We ran r²SCAN+rVV10 on HfSTe (P2/m) and found that its minimum nearest-neighbour distance for Hf is 2.535 Å.